triclinic H2SeO3 (No. 1), at 6 GPa by GLLB-SC -> mean electron mass 1.06 m_e
NiPS3 (C2/m), +0.5% biaxial strain in the (001) plane by DFT-LDA (remark: doubtful: the gap is so narrow that the bands may be inverted) -> mean electron mass 1.17 m_e
monoclinic Mg2SnSiO6 (No. 8) by r2SCAN meta-GGA -> mean electron mass 0.45 m_e
monoclinic LaY5Al2O12 (No. 8), +3.38% shear strain between [001] and [010] by DFT (PBEsol) -> mean electron mass 0.50 m_e
rhombohedral LuYSc2O6 (No. 155) by DFT (PBE) -> mean electron mass 0.54 m_e
rhombohedral LiBiO2 (No. 166) by DFT (PBE) -> mean electron mass 0.38 m_e
tetragonal WTeO6 (No. 99) by r2SCAN meta-GGA -> mean electron mass 0.31 m_e
hexagonal MoWTe4 (No. 187) by TPSS -> mean electron mass 0.45 m_e
rhombohedral TiSi6C7 (No. 160), +1.5% biaxial strain in the (0001) plane, other dimensions held by DFT (PBEsol) -> mean electron mass 1.02 m_e
tetragonal AuReO4 (No. 88) by LAK -> mean electron mass 0.63 m_e
NaI (Fm-3m), -3% uniaxial strain along [111] by r2SCAN meta-GGA -> mean electron mass 0.28 m_e
tetragonal LaLuAl2O6 (No. 121) by r2SCAN meta-GGA -> mean electron mass 0.71 m_e